First-principles data

| formula | case | theory | remark | log10 of the equilibrium fractional coverage by the intact molecule, ignoring reactions (250 °C) |
|---|---|---|---|---|
| amorphous SiO2 with 4.1 OH per 100 Å² of surface | (cyclopentadienyl)tris(dimethylamido)hafnium adsorbed, 1.45 nm² surface unit cell, gas-phase pressure of 10 Pa | transition-state theory on r2SCAN+rVV10 | not checked against measurements; one patch of a glass that a learned potential made; the slab has a lower form | -4.9 |